First-principles data

H-covered Si(100)-p(2×1) with all dimers doubly occupied (one H per dimer Si), F atom (in C4F5; bonded to C; F-C 1.31 Å; one of 4 alike) of reacted hexafluorobutadiene (split into C4F5 (on Si) and F (on Si)), surface coverage 0.85 nm⁻² by r²SCAN ΔSCF on r²SCAN+rVV10 geometries (remark: its lab check passed, but had no case like this; other products may be lower) → F 1s core-level binding energy (CLBE, from the surface's pre-adsorption vacuum level, aligned to one measured peak) 692.89 eV
clean NiSi(010) (Pnma setting, b the shortest axis), F atom (in F5Mo; bonded to Mo, and to Ni of the surface) of reacted MoF6 (split into F4Mo (on Ni and Si) and 2 × F (on Si)), surface coverage 0.89 nm⁻² by r²SCAN ΔSCF on r²SCAN+rVV10 geometries (remark: its lab check passed, but had no case like this; the thin slab distorts; the surface is metastable, as it has a lower form; other products may be lower) → fluorine 1s electron binding energy below the Fermi level after calibration against a single experimental peak 683.94 eV
clean (101̄0) surface of AlN, F atom (bonded to Al of the surface) of reacted CF2 (split into CF (on Al and N) and F (on Al)), surface coverage 1.08 nm⁻² by PBEsol ΔSCF on r²SCAN+rVV10 geometries (remark: its lab check passed, but had no case like this; other products may be lower) → F 1s core-level binding energy (CLBE, from the surface's pre-adsorption vacuum level, aligned to one measured peak) 689.17 eV
clean (110) surface of RuAl, F atom (bonded to B, and to Al of the surface) of intact adsorbed BF3, surface coverage 1.00 nm⁻² by RPBE ΔSCF on r²SCAN+rVV10 geometries (remark: its lab check passed, but had no case like this) → fluorine 1s electron binding energy below the Fermi level after calibration against a single experimental peak 685.79 eV
bare a-InGaZnO₄ surface, F atom (bonded to C; F-C 1.35 Å; one of 5 alike) of intact adsorbed hexafluorobutadiene, surface coverage 0.86 nm⁻² by r²SCAN ΔSCF on r²SCAN+rVV10 geometries (remark: its lab check passed, but had no case like this; one small patch, and a learned potential made the glass; a bond of the surface opens) → F 1s core-level binding energy (CLBE, from the surface's pre-adsorption vacuum level, aligned to one measured peak) 692.49 eV
clean (110) surface of NiAl, F atom (bonded to Si; one of 2 alike) of intact adsorbed SiF2, surface coverage 1.08 nm⁻² by PBEsol ΔSCF on r²SCAN+rVV10 geometries (remark: its lab check passed, but had no case like this) → fluorine 1s electron binding energy below the Fermi level after calibration against a single experimental peak 685.51 eV
β-Si3N4(0001) with 6.0 NH2 and 6.0 NH per nm², F atom (in F5H5HfN3W; bonded to W; accepting an H bond from N; one of 3 alike) of the adsorbed product of the step Hf-N-H* + WF6 → Hf-N-WF5* + HF (earlier: HfCl4 binds at N-H and loses Cl as HCl, then NH3 replaces the grafted group's Cl with NH2, releasing HCl (three times)), coverage 0.67 per nm² by PBEsol ΔSCF on r²SCAN+rVV10 geometries (remark: its lab check passed, but had no case like this; the product may have lower forms) → F 1s core-level binding energy (CLBE, from the surface's pre-adsorption vacuum level, aligned to one measured peak) 689.07 eV
surface-fluorinated (1̄11)-oriented monoclinic HfO₂ (fluorine areal density 18.3 nm⁻²), surface F atom (bonded to Hf, and to Hf of the adsorbate; 0.3 Å below the adsorbate-free surface's top heavy atom) beside intact adsorbed Hf(NMe2)4, surface coverage 0.76 nm⁻² by PBEsol ΔSCF on r²SCAN+rVV10 geometries (remark: its lab check passed, but had no case like this; the surface is metastable, as it has a lower form; a bond of the surface opens) → F 1s core-level binding energy (CLBE, from the surface's pre-adsorption vacuum level, aligned to one measured peak) 692.24 eV
dehydrated amorphous SiO₂ surface exposing strained silicon atoms and bearing 1.4 free OH groups per square nanometer, F atom (in FXe; bonded to Xe; accepting an H bond from O) of reacted XeF2 (split into FXe (on O) and F (on Si)), surface coverage 0.69 nm⁻² by PBEsol ΔSCF on r²SCAN+rVV10 geometries (remark: its lab check passed, but had no case like this; one small patch, and a learned potential made the glass; the surface is metastable, as it has a lower form; other products may be lower) → F 1s core-level binding energy (CLBE, from the surface's pre-adsorption vacuum level, aligned to one measured peak) 690.33 eV
O-terminated TiN(111) (1 ML of O on the sites of the next N layer, with H on one third of the O atoms), F atom (in C4HF5, which has no bond to the surface; bonded to C; F-C 1.32 Å; one of 4 alike) of reacted hexafluorobutadiene (split into C4HF5 (with H from the slab, with no bond to the surface) and HF (with H from the slab, with no bond to the surface)), surface coverage 1.08 nm⁻² by r²SCAN ΔSCF on r²SCAN+rVV10 geometries (remark: its lab check passed, but had no case like this; an idealized termination; other products may be lower) → fluorine 1s electron binding energy below the Fermi level after calibration against a single experimental peak 687.65 eV
amorphous Al₂O₃ surface with F at an areal density of 7.2 atoms/nm², surface F atom (bonded to 2 Al; 0.1 Å above the adsorbate-free surface's top heavy atom) beside intact adsorbed TaCl5, surface coverage 0.90 nm⁻² by r²SCAN ΔSCF on r²SCAN+rVV10 geometries (remark: its lab check passed, but had no case like this; one small patch, and a learned potential made the glass; the surface is metastable, as it has a lower form; a bond of the surface opens) → F 1s core-level binding energy (CLBE, from the surface's pre-adsorption vacuum level, aligned to one measured peak) 692.90 eV
Ru(0001), with a quarter layer of O in hcp hollows (2×2), F atom (bonded to B, and to Ru of the surface) of intact adsorbed BF3, coverage 0.99 per nm² by RPBE ΔSCF on r²SCAN+rVV10 geometries (remark: its lab check passed, but had no case like this) → fluorine 1s electron binding energy below the Fermi level after calibration against a single experimental peak 684.83 eV
clean CoSi₂(111) surface with Si–Co–Si trilayer termination, F atom (bonded to Si of the surface) of reacted hexafluorobutadiene (split into C4F5 (on Co and Si) and F (on Si)), surface coverage 0.91 nm⁻² by PBEsol ΔSCF on r²SCAN+rVV10 geometries (remark: its lab check passed, but had no case like this; other products may be lower) → fluorine 1s electron binding energy below the Fermi level after calibration against a single experimental peak 684.57 eV
amorphous Al2O3 on amorphous InGaZnO4, added F atom (bonded to 2 Al at 1.76 to 1.98 Å with an angle of 113°; 4.2 Å into the amorphous Al2O3 from the interface) at an O vacancy with added 2 F (charge 0; 5.6 Å into the amorphous Al2O3 from the interface) in a stack by PBEsol ΔSCF on HSE06 geometries (remark: atoms' shifts narrowly missed their lab check; one small model of the interface) → F 1s binding energy relative to the valence band maximum of amorphous InGaZnO₄, calibrated to one measured peak 684.26 eV
pristine anatase TiO₂(101), F atom (in F5Mo; bonded to Mo; F-Mo 1.81 Å; one of 2 alike) of reacted MoF6 (split into F5Mo (on O and Ti) and F (on Ti)), surface coverage 0.86 nm⁻² by PBEsol ΔSCF on r²SCAN+rVV10 geometries (remark: its lab check passed, but had no case like this; other products may be lower; less sure, as electrons probably drifted into a level that the hole pulls down) → F 1s core-level binding energy (CLBE, from the surface's pre-adsorption vacuum level, aligned to one measured peak) 691.17 eV
bare Ir(111), F atom (bonded to Ir of the surface; one of 2 alike) of reacted F2 (split into 2 × F (on Ir)), coverage 0.98 per nm² by PBEsol ΔSCF on r²SCAN+rVV10 geometries (remark: its lab check passed, but had no case like this; other products may be lower) → fluorine 1s electron binding energy below the Fermi level after calibration against a single experimental peak 681.94 eV
bare Cu(111), F atom (bonded to Mo; F-Mo 1.86 Å) of intact adsorbed MoF6, coverage 1.14 per nm² by r²SCAN ΔSCF on r²SCAN+rVV10 geometries (remark: its lab check passed, but had no case like this; a charge-transfer final state, so the main line may lie higher) → fluorine 1s electron binding energy below the Fermi level after calibration against a single experimental peak 683.06 eV
(0001) face of wurtzite-structure ZnO after hydroxylation, carrying 5.6 OH bridges per nm², F atom (in C2F3O2; bonded to C; one of 3 alike) of the adsorbed product of the step OH* + CF3COOH → O2CCF3* + H2O, surface coverage 0.92 nm⁻² by PBEsol ΔSCF on r²SCAN+rVV10 geometries (remark: its lab check passed, but had no case like this; the slab has an unscreened polarization field; the slab's own field lowers the top's lines by roughly 0.2 eV against the substrate's; the product may have lower forms) → F 1s core-level binding energy (CLBE, from the surface's pre-adsorption vacuum level, aligned to one measured peak) 691.97 eV
clean (001)-oriented C54 TiSi₂ surface, F atom (bonded to C; one of 2 alike) of intact adsorbed CHF3, surface coverage 0.64 nm⁻² by PBEsol ΔSCF on r²SCAN+rVV10 geometries (remark: its lab check passed, but had no case like this; the thin slab distorts; the surface is metastable, as it has a lower form) → fluorine 1s electron binding energy below the Fermi level after calibration against a single experimental peak 689.36 eV
amorphous InGaZnO₄ with an amorphous HfO₂ overlayer, added F atom (bonded to 2 Hf at 2.06 to 2.26 Å with an angle of 119°; 2.7 Å into the amorphous HfO2 from the interface) at an O vacancy with added 2 F (charge +2; 0.9 Å into the amorphous HfO2 from the interface) in a stack by r²SCAN ΔSCF on HSE06 geometries (remark: atoms' shifts narrowly missed their lab check; one small model of the interface; includes a wider rearrangement of the stack; atoms move off their sites) → F 1s binding energy relative to the valence band maximum of amorphous InGaZnO₄, calibrated to one measured peak 683.12 eV
fluorinated hexagonal La2O3(0001), with 15.0 F per nm², surface F atom (bonded to 4 La; 2.3 Å below the surface's top heavy atom; one of 4 alike) by PBEsol ΔSCF on r²SCAN+rVV10 geometries (remark: its lab check passed, but had no case like this; one of several forms of this termination; the surface is metastable, as it has a lower form; a little less sure, as it converged slowly) → F 1s core ionization energy (vacuum-level reference, calibrated using one measured peak) 690.42 eV
half-monolayer (2×1) phase of O in triply coordinated sites on Mo(110), F atom (in C5HF6O2; bonded to C; one of 6 alike) of reacted hexafluoroacetylacetone (enol) (split into C5HF6O2 (on Mo) and H (on O)), surface coverage 0.89 nm⁻² by RPBE ΔSCF on r²SCAN+rVV10 geometries (remark: its lab check passed, but had no case like this; other products may be lower) → fluorine 1s electron binding energy below the Fermi level after calibration against a single experimental peak 686.89 eV
Si₄O₅N₂ on (001) silicon, added F atom (bonded to 1 Si at 1.58 Å; 2.9 Å into the amorphous Si4O5N2 from the interface) at a Si dangling bond (backed by two N and one O) with added F (charge 0; 2.4 Å into the amorphous Si4O5N2 from the interface) in a stack by r²SCAN ΔSCF on HSE06 geometries (remark: atoms' shifts narrowly missed their lab check; one small model of the interface) → Si-VBM-referenced F 1s binding energy E_b with single-line calibration to experiment 686.32 eV
pristine rhodium (111) substrate, F atom (bonded to S, and to Rh of the surface; one of 2 alike) of intact adsorbed SF4, surface coverage 1.01 nm⁻² by r²SCAN ΔSCF on r²SCAN+rVV10 geometries (remark: its lab check passed, but had no case like this) → fluorine 1s electron binding energy below the Fermi level after calibration against a single experimental peak 683.95 eV
pristine p(2×2)-reconstructed Ge(100) with buckled dimers, F atom (bonded to Ge of the surface; F-surface Ge 1.77 Å) of reacted XeF2 (split into Xe (with no bond to the surface) and 2 × F (on Ge)), surface coverage 0.78 nm⁻² by PBEsol ΔSCF on r²SCAN+rVV10 geometries (remark: its lab check passed, but had no case like this; other products may be lower) → F 1s core-level binding energy (CLBE, from the surface's pre-adsorption vacuum level, aligned to one measured peak) 688.49 eV
nitrided SiO₂/Si(001), added F atom (bonded to 1 Si at 1.60 Å; 0.1 Å into the amorphous SiO2 from the interface) at a Si dangling bond (backed by three Si) with added F (charge 0; 0.6 Å into the Si from the interface) in a stack by r²SCAN ΔSCF on HSE06 geometries (remark: atoms' shifts narrowly missed their lab check; one small model of the interface) → Si-VBM-referenced F 1s binding energy E_b with single-line calibration to experiment 685.27 eV
Si₀.₅Ge₀.₅(100)-(2×1):H with one H per dimer atom, F atom (in F2Si; bonded to Si; one of 2 alike) of reacted SiF2 (inserted into a surface Ge-Si bond), surface coverage 0.82 nm⁻² by r²SCAN ΔSCF on r²SCAN+rVV10 geometries (remark: its lab check passed, but had no case like this; one random arrangement of the alloy; other products may be lower) → F 1s core-level binding energy (CLBE, from the surface's pre-adsorption vacuum level, aligned to one measured peak) 690.77 eV
distorted cubic TaN(100) without adsorbates, F atom (bonded to Ta of the surface; one of 4 alike) of reacted SF6 (split into F2S (on Ta) and 4 × F (on Ta)), surface coverage 0.65 nm⁻² by r²SCAN ΔSCF on r²SCAN+rVV10 geometries (remark: its lab check passed, but had no case like this; the thin slab distorts; the surface is metastable, as it has a lower form; the slab is probably too thin, so it may be 0.4 eV off; other products may be lower) → fluorine 1s electron binding energy below the Fermi level after calibration against a single experimental peak 684.21 eV
bare W(110), F atom (bonded to 3 W of the surface) of reacted MoF6 (split into F4Mo (on W) and 2 × F (on W)), coverage 0.88 per nm² by r²SCAN ΔSCF on r²SCAN+rVV10 geometries (remark: its lab check passed, but had no case like this; other products may be lower) → fluorine 1s electron binding energy below the Fermi level after calibration against a single experimental peak 684.80 eV
pristine aluminum (111) substrate, F atom (in F5Mo; bonded to Mo) of the adsorbed product of the step MoF6 → MoF5* + F*, surface coverage 0.91 nm⁻² by PBEsol ΔSCF on r²SCAN+rVV10 geometries (remark: its lab check passed, but had no case like this; the product may have lower forms; a charge-transfer final state, so the main line may lie higher) → fluorine 1s electron binding energy below the Fermi level after calibration against a single experimental peak 683.33 eV
fluorinated bixbyite Y2O3(111), with 9.3 F per nm², surface F atom (bonded to 4 Y; 1.6 Å below the surface's top heavy atom) by HSE06 ΔSCF on r²SCAN+rVV10 geometries (remark: its lab check passed, but had no case like this; one of several forms of this termination) → F 1s core ionization energy (vacuum-level reference, calibrated using one measured peak) 690.07 eV